DFT results

Formula; Case; Method; Remark; Result
a-InGaZnO4 cooled at a rate of 3 × 10¹² K/s; "In atom (bonded to 4 O; 3.44 Å from the defect) at an O vacancy holding two H (charge +2; as one H on metal and a hydroxyl; the missing O was bonded to 3 Ga; nearest metals Ga at 1.6 Å, Ga at 2.1 Å, Ga at 2.7 Å, Ga at 2.9 Å and In at 3.4 Å)"; HSE06 on r2SCAN geometries; "such values missed their lab check, which had only other elements; a learned potential made the glass; includes a lasting rearrangement of the glass"; quadrupole coupling C_Q of ¹¹⁵In -174 MHz
a-In2O3; "In atom (bonded to 5 O; 3.16 Å from the defect) at interstitial H (charge -1; as H on metal; nearest metals In at 1.8 Å, In at 1.9 Å, In at 3.2 Å, In at 3.3 Å and In at 3.4 Å)"; r2SCAN meta-GGA; "such values missed their lab check, which had only other elements; a learned potential made the glass; usually not the lowest form at this charge; includes a lasting rearrangement of the glass"; "quadrupole coupling C_Q of ¹¹⁵In 250 MHz; field-gradient asymmetry η 0.74"
amorphous In-Ga-Zn oxide (In:Ga:Zn = 3:1:1); "In atom (bonded to 6 O; 3.70 Å from the defect) at interstitial H (charge -1; as H on metal; nearest metals In at 1.8 Å, Ga at 1.9 Å, In at 2.8 Å, In at 3.0 Å and In at 3.2 Å)"; LAK on r2SCAN geometries; "such values missed their lab check, which had only other elements; a learned potential made the glass; usually not the lowest form at this charge"; quadrupole coupling C_Q of ¹¹⁵In 119 MHz
amorphous multicomponent oxide with In, Ga and Zn cations in a mole ratio of 4:1:1; "In atom (bonded to 6 O; 3.93 Å from the defect) at an O vacancy (charge +2; the missing O was bonded to 2 In and 1 Ga; nearest metals In at 2.1 Å, In at 2.2 Å, Ga at 2.2 Å, In at 3.2 Å and In at 3.9 Å)"; HSE06 on r2SCAN geometries; "such values missed their lab check, which had only other elements; a learned potential made the glass"; quadrupole coupling C_Q of ¹¹⁵In -301 MHz